DFT results

1. BaSrZrTiO6 (F-43m): LAK (remark: doubtful: the cell and its end members may not have kept one structure) energy of mixing ΔE_mix (reference states: Ba2ZrTiO6 and Sr2ZrTiO6, both in space group Fm-3m) 5.593 meV/atom